Computed values

When a neutral N interstitial (Nᵢ) in Mo₇V₂ (P3̄m1) (36-atom cell, Mo-rich growth conditions) is calculated with r2SCAN+rVV10+SOC (remark: doubtful: it includes the strain energy of another functional's geometry), the ΔEf is -0.60 eV.